{"formula": "TiBiF7", "sg": "P21", "xc": "r2SCAN", "maximum electromechanical coupling coefficient k_t² [%]": 5.0, "maximum longitudinal piezoelectric coefficient d33 [pC/N]": 10.1, "highest longitudinal piezoelectric stress constant [C/m2]": 0.92, "maximum effective transverse piezoelectric coefficient e31,f [C/m2]": 0.20, "g33,max [mV m/N]": 59.7, "maximum piezoelectric energy-harvesting FOM (e31,f)²/(ε_0ε_r) [GPa]": 0.3}
{"formula": "BeRbPO4", "sg": "Pna21", "xc": "r2SCAN", "maximum electromechanical coupling coefficient k_t² [%]": 0.8, "maximum longitudinal piezoelectric coefficient d33 [pC/N]": 3.6, "highest longitudinal piezoelectric stress constant [C/m2]": 0.22, "maximum effective transverse piezoelectric coefficient e31,f [C/m2]": 0.33, "g33,max [mV m/N]": 64.4, "maximum piezoelectric energy-harvesting FOM (e31,f)²/(ε_0ε_r) [GPa]": 2.0}
{"formula": "AlYN2", "sg": "P3121", "xc": "r2SCAN", "maximum electromechanical coupling coefficient k_t² [%]": 2.6, "maximum longitudinal piezoelectric coefficient d33 [pC/N]": 6.3, "highest longitudinal piezoelectric stress constant [C/m2]": 1.10, "maximum effective transverse piezoelectric coefficient e31,f [C/m2]": 1.60, "g33,max [mV m/N]": 37.8, "maximum piezoelectric energy-harvesting FOM (e31,f)²/(ε_0ε_r) [GPa]": 16.5}
{"formula": "SiO2", "sg": "Pm", "xc": "r2SCAN", "maximum electromechanical coupling coefficient k_t² [%]": 0.6, "maximum longitudinal piezoelectric coefficient d33 [pC/N]": 2.3, "highest longitudinal piezoelectric stress constant [C/m2]": 0.11, "maximum effective transverse piezoelectric coefficient e31,f [C/m2]": 0.11, "g33,max [mV m/N]": 66.9, "maximum piezoelectric energy-harvesting FOM (e31,f)²/(ε_0ε_r) [GPa]": 0.4}
{"formula": "AlGaScN3", "sg": "Cc", "xc": "r2SCAN", "maximum electromechanical coupling coefficient k_t² [%]": 13.6, "maximum longitudinal piezoelectric coefficient d33 [pC/N]": 14.3, "highest longitudinal piezoelectric stress constant [C/m2]": 2.14, "maximum effective transverse piezoelectric coefficient e31,f [C/m2]": 1.77, "g33,max [mV m/N]": 91.5, "maximum piezoelectric energy-harvesting FOM (e31,f)²/(ε_0ε_r) [GPa]": 22.8}
{"formula": "wurtzite LiCl", "xc": "r2SCAN", "maximum electromechanical coupling coefficient k_t² [%]": 8.2, "maximum longitudinal piezoelectric coefficient d33 [pC/N]": 18.3, "highest longitudinal piezoelectric stress constant [C/m2]": 0.38, "maximum effective transverse piezoelectric coefficient e31,f [C/m2]": 0.36, "g33,max [mV m/N]": 354.9, "maximum piezoelectric energy-harvesting FOM (e31,f)²/(ε_0ε_r) [GPa]": 2.9}
{"formula": "4H-SiC", "xc": "r2SCAN", "maximum electromechanical coupling coefficient k_t² [%]": 0.0, "maximum longitudinal piezoelectric coefficient d33 [pC/N]": 0.2, "highest longitudinal piezoelectric stress constant [C/m2]": 0.12, "maximum effective transverse piezoelectric coefficient e31,f [C/m2]": 0.05, "g33,max [mV m/N]": 2.4, "maximum piezoelectric energy-harvesting FOM (e31,f)²/(ε_0ε_r) [GPa]": 0.0}
{"formula": "Zn2NF", "sg": "Pna21", "xc": "r2SCAN", "maximum electromechanical coupling coefficient k_t² [%]": 6.1, "maximum longitudinal piezoelectric coefficient d33 [pC/N]": 5.7, "highest longitudinal piezoelectric stress constant [C/m2]": 0.47, "maximum effective transverse piezoelectric coefficient e31,f [C/m2]": 0.30, "g33,max [mV m/N]": 97.3, "maximum piezoelectric energy-harvesting FOM (e31,f)²/(ε_0ε_r) [GPa]": 1.5}